monoclinic HfO2, Sn(Hf)-N(O) complex by HSE06 (remark: some electrons of N_O–Sn_Hf(-3) may be the host's own) => binding energy (positive if they attract) (N_O(-1) + Sn_Hf(-2) → N_O–Sn_Hf(-3)) -0.68 eV